First-principles data

| Crystal | Space group | Functional | Result |
|---|---|---|---|
| tetragonal strontium scandium arsenide (SrScAs) | P4/nmm | r2SCAN+rVV10 | scandium site moment 0.59 Bohr magnetons; arsenic site moment -0.04 Bohr magnetons |
| triclinic C$_{16}$H$_{20}$Mo$_{6}$N$_{6}$NiO$_{22}$ | P$\bar{1}$ | r2SCAN+rVV10 | nickel site moment 1.66 Bohr magnetons |
| tetragonal intermetallic ScMn$_{3}$Pt$_{12}$ | P4/mmm | DFT-r2SCAN | scandium site moment -0.04 Bohr magnetons |
| SrFe4As12 | Im-3 | DFT-r2SCAN | arsenic site moment 0.00 Bohr magnetons |